Calculated properties

a mean-field microkinetic model on rev-vdW-DF2 (worse than guessing on published processes) run on thermal ALD of TiSi2 on Si-terminated C49-TiSi2(021) (axes a < c < b) from Ti(CH3)2Cp2, then SiH3CH3, doses: 10 Pa for 2 s then 100 Pa for 10 s, with 5 s purges (remark: this model missed its lab check; the model has no sink for the precursor's carbon, so any that stays limits growth; no growth of TiSi2, with solid SiC favoured; that may be false, as this functional puts deposition too far uphill) finished: net Si atom uptake per ALD cycle at 200 °C = 0.00 atoms/nm², net Ti atom uptake per ALD cycle at 200 °C = 0.00 atoms/nm², net Si atom uptake per ALD cycle at 400 °C = 0.00 atoms/nm², net Ti atom uptake per ALD cycle at 400 °C = 0.00 atoms/nm²
a mean-field microkinetic model on rev-vdW-DF2 (worse than guessing on published processes) run on thermal ALD of Ti5Si3 on Si/Ti-terminated Ti5Si3(0001) from Ti(N(CH3)2)2Cl2, then SiHCl3, then H2, doses: 10 Pa for 2 s then 100 Pa for 10 s then 100 Pa for 10 s, with 5 s purges (remark: this model missed its lab check; growth from the precursor alone may be false; the model has no sink for the precursor's carbon, so any that stays limits growth; some by-products' volatility is assumed; no growth of Ti5Si3, with solid TiCl3 favoured; that may be false, as this functional puts deposition too far uphill) finished: net Si atom uptake per ALD cycle at 100 °C = 0.00 atoms/nm², net Ti atom uptake per ALD cycle at 100 °C = 0.00 atoms/nm²